Simulation summary

GGA-PBEsol run on α-cristobalite SiO2(101) with 4.9 single silanols per nm², band of the umbrella of CH3 bonded to O (3 modes per cell) at the reacting site before the step O-Hf(OMe)3* → O-HfH(OMe)2* + H2C=O (earlier: Hf(OMe)4 monomer binds at O-H and loses OMe as MeOH), 1.6 nm² cell (remark: such values missed their lab check in r2SCAN+rVV10) finished: harmonic wavenumber (intensity-weighted mean) = 1407 cm-1